{"compound": "HfO2", "space_group": "Pca21", "system": "Hf-site vacancy paired with a Si substitutional on Hf", "method": "HSE06 hybrid DFT", "remark": "Si_Hf–v_Hf(-4) may not be converged; v_Hf(-4) may not be converged; v_Hf can rearrange into a lower defect", "Eb ((Si(Hf)–V(Hf))′′′′ from Si(Hf)^{×} + V(Hf)′′′′, isolated defects minus complex) [eV]": 1.41}
{"compound": "A-La2O3", "system": "Zr substitutional on La paired with a Si substitutional on La", "method": "HSE06 hybrid DFT", "remark": "the host may rearrange around Si_La–Zr_La(+3)", "Eb (Fermi level at the host's own trapped hole's level, isolated defects minus complex) [eV]": 0.47}
{"compound": "HfZrO4", "space_group": "Pc", "system": "Al on Zr's site next to interstitial H, an ordered alloy", "method": "HSE06 hybrid DFT", "Eb ((Al(Zr)–H(i))^{•} from Al(Zr)^{×} + H(i)^{•}, isolated defects minus complex) [eV]": 0.28, "Eb ((Al(Zr)–H(i))^{×} from Al(Zr)′ + H(i)^{•}, isolated defects minus complex) [eV]": 0.81, "Eb ((Al(Zr)–H(i))′′ from Al(Zr)′ + H(i)′, isolated defects minus complex) [eV]": -0.01}
{"compound": "monoclinic ZrO2", "space_group": "P21/c", "system": "F on O's site next to Sc on Zr's site", "method": "HSE06 hybrid DFT", "remark": "the host may rearrange around Sc_Zr(+1)", "Eb (Fermi level at the host's own trapped hole's level, isolated defects minus complex) [eV]": 0.01}
{"compound": "GaAs", "system": "Sn substitutional on Ga paired with a S substitutional on As", "method": "HSE06 hybrid DFT", "Eb ((S(As)–Sn(Ga))^{••} from S(As)^{•} + Sn(Ga)^{•}, isolated defects minus complex) [eV]": -0.48, "Eb ((S(As)–Sn(Ga))^{×} from S(As)^{•} + Sn(Ga)^{•} + 2 e⁻, isolated defects minus complex) [eV]": 0.47}
{"compound": "GaN", "system": "Ga interstitial paired with a Zn substitutional on Ga", "method": "HSE06 hybrid DFT", "remark": "Zn_Ga–Ga_i(+2) has rearranged away from the named sites", "Eb (Fermi energy at the valence band edge, isolated defects minus complex) [eV]": 3.13, "Eb (Fermi energy at mid-gap, isolated defects minus complex) [eV]": 3.47}
{"compound": "ZrSiO4", "space_group": "I41/amd", "system": "Al on Si's site next to a vacancy of O", "method": "HSE06 hybrid DFT", "Eb (Fermi energy at the valence band edge, isolated defects minus complex) [eV]": 0.85, "Eb (Fermi energy at mid-gap, isolated defects minus complex) [eV]": 1.06, "Eb (Fermi level at the host's own trapped electron's level, isolated defects minus complex) [eV]": -0.97, "Eb (neutral defects, isolated defects minus complex) [eV]": 3.26}
{"compound": "α-quartz SiO2", "system": "H in an interstitial position paired with H in an interstitial position", "method": "HSE06 hybrid DFT", "remark": "H_i–H_i(+2) is lower with its parts further apart", "Eb (Fermi energy at the valence band edge, isolated defects minus complex) [eV]": -1.15}
{"compound": "rutile GeO2", "space_group": "P42/mnm", "system": "As on Ge's site next to Ga on Ge's site", "method": "r2SCAN meta-GGA", "Eb ((As(Ge)–Ga(Ge))^{×} from As(Ge)^{•} + Ga(Ge)′, isolated defects minus complex) [eV]": 0.48}
{"compound": "InGaZnO4", "space_group": "P2/m", "system": "Sn substitutional on In paired with a N substitutional on O, ordered alloy", "method": "HSE06 hybrid DFT", "remark": "N_O–Sn_In(+5) may not be converged; N_O(+5) may not be converged", "Eb (Fermi energy at the valence band edge, isolated defects minus complex) [eV]": -1.47}
{"compound": "ZnO", "system": "zinc divacancy", "method": "r2SCAN meta-GGA", "remark": "the host may rearrange around v_Zn–v_Zn(0)", "Eb ((V(Zn)–V(Zn))^{×} from V(Zn)^{×} + V(Zn)^{×}, isolated defects minus complex) [eV]": 0.14}
{"compound": "HfSiO4", "space_group": "I41/amd", "system": "Si-on-Hf antisite paired with an Al substitutional on Si", "method": "PBE0", "remark": "Al_Si–Si_Hf can rearrange into a lower defect", "Eb ((Al(Si)–Si(Hf))^{×} from Al(Si)^{×} + Si(Hf)^{×}, isolated defects minus complex) [eV]": 1.03, "Eb ((Al(Si)–Si(Hf))′ from Al(Si)′ + Si(Hf)^{×}, isolated defects minus complex) [eV]": 0.69, "Eb ((Al(Si)–Si(Hf))′′ from Al(Si)′ + Si(Hf)′, isolated defects minus complex) [eV]": 0.28, "Eb ((Al(Si)–Si(Hf))′′′ from Al(Si)′ + Si(Hf)′′, isolated defects minus complex) [eV]": -0.27}
{"compound": "diamond (C)", "system": "C interstitial paired with a substitutional Sn atom", "method": "HSE06 hybrid DFT", "remark": "Sn_C–C_i(+1) may not be converged", "Eb (Fermi energy at the valence band edge, isolated defects minus complex) [eV]": 2.13}
{"compound": "c-In2O3", "system": "Zn substitutional on In paired with a Ti substitutional on In", "method": "PBE0", "remark": "the host may rearrange around Ti_In–Zn_In(+2); the host may rearrange around Zn_In(+1)", "Eb ((Ti(In)–Zn(In))^{••} from Ti(In)^{•} + Zn(In)^{•}, isolated defects minus complex) [eV]": -0.11}
{"compound": "sapphire (Al2O3)", "system": "Ca substitutional on Al paired with a C substitutional on Al", "method": "r2SCAN meta-GGA", "remark": "the host may rearrange around C_Al–Ca_Al(+2)", "Eb ((C(Al)–Ca(Al))^{••} from C(Al)^{•} + Ca(Al)^{•}, isolated defects minus complex) [eV]": 1.03}
{"compound": "GaP", "system": "Mg substitutional on Ga paired with a Mg substitutional on Ga", "method": "HSE06 hybrid DFT", "Eb (Fermi energy at the valence band edge, isolated defects minus complex) [eV]": 0.03, "Eb (Fermi energy at mid-gap, isolated defects minus complex) [eV]": -0.34, "Eb (Fermi energy at the conduction band edge, isolated defects minus complex) [eV]": -0.34, "Eb (neutral defects, isolated defects minus complex) [eV]": 0.03}
{"compound": "beta-Si3N4", "space_group": "P63/m", "system": "O substitutional on N paired with a Ge substitutional on Si", "method": "HSE06 hybrid DFT", "remark": "the host may rearrange around O_N(0)", "Eb (neutral defects, isolated defects minus complex) [eV]": 0.93}
{"compound": "AlN", "system": "Ca substitutional on Al paired with a Be substitutional on Al", "method": "PBE0", "remark": "the host may rearrange around Be_Al–Ca_Al(+1)", "Eb ((Be(Al)–Ca(Al))^{•} from Be(Al)^{×} + Ca(Al)^{•}, isolated defects minus complex) [eV]": 0.93}
{"compound": "4H-SiC", "system": "F in an interstitial position paired with a P substitutional on C", "method": "r2SCAN meta-GGA", "Eb ((P(C)–F(i))^{×} from P(C)^{•} + F(i)′, isolated defects minus complex) [eV]": 0.69}
{"compound": "beta-Ga2O3", "system": "In substitutional on Ga paired with an In substitutional on Ga", "method": "PBE0", "Eb ((In(Ga)–In(Ga))^{×} from In(Ga)^{×} + In(Ga)^{×}, isolated defects minus complex) [eV]": 0.01}
{"compound": "diamond cubic Si", "space_group": "Fd-3m", "system": "Te on Si's site next to interstitial H", "method": "HSE06 hybrid DFT", "Eb (Fermi energy at the valence band edge, isolated defects minus complex) [eV]": 0.40, "Eb (Fermi energy at mid-gap, isolated defects minus complex) [eV]": 1.54, "Eb (Fermi energy at the conduction band edge, isolated defects minus complex) [eV]": 1.45, "Eb (neutral defects, isolated defects minus complex) [eV]": 1.95}
{"compound": "2H-MoS2", "space_group": "P63/mmc", "system": "O on S's site next to O on S's site", "method": "r2SCAN meta-GGA", "Eb ((O(S)–O(S))^{×} from O(S)^{×} + O(S)^{×}, isolated defects minus complex) [eV]": 0.20}
{"compound": "rutile TiO2", "space_group": "P42/mnm", "system": "Ga substitutional on Ti paired with an Al substitutional on Ti", "method": "r2SCAN meta-GGA", "remark": "sensitive to the host's soft mode", "Eb ((Al(Ti)–Ga(Ti))′′ from Al(Ti)′ + Ga(Ti)′, isolated defects minus complex) [eV]": 0.12}
{"compound": "CuAu-I ordered In0.5Ga0.5As", "system": "Te substitutional on As paired with a Si substitutional on Ga, ordered alloy", "method": "HSE06 hybrid DFT", "Eb (Fermi energy at the valence band edge, isolated defects minus complex) [eV]": -0.46, "Eb (Fermi energy at mid-gap, isolated defects minus complex) [eV]": -0.46, "Eb (Fermi energy at the conduction band edge, isolated defects minus complex) [eV]": -0.46, "Eb (neutral defects, isolated defects minus complex) [eV]": -0.46}